At the r2SCAN meta-GGA level, Rb2I2BrCl [Cm] shows a shortest bond length from Rb to its first coordination sphere of 3.344 angstrom and a longest Rb–neighbour distance in the first coordination sphere of 3.871 angstrom.